Computed values

| Compound | Symmetry | Theory | Mass per unit volume [g/cm^3] | Energy relative to competing phases [meV atom⁻¹] | E_coh [eV per atom] | Density of states at the Fermi level [per eV per atom] |
|---|---|---|---|---|---|---|
| Y2AlTe | Cmcm | r2SCAN | 5.05 | -19 | 4.59 | 0.61 |